orthorhombic Al₂BaO₆Sn in Imm2; SevenNet-0 (machine-learned potential); formation energy: -2.40 eV/atom
cubic Hf₂O₆PbSr in Fm-3m; PBE (remark: doubtful: it includes the strain energy of another functional's geometry); formation energy: -2.86 eV/atom
orthorhombic HfSi₈W₃ in Cmmm; PBEsol; formation energy: -0.43 eV/atom
orthorhombic GaInSb₂ in Pmmn; PBE (remark: doubtful: it includes the strain energy of another functional's geometry); formation energy: 0.10 eV/atom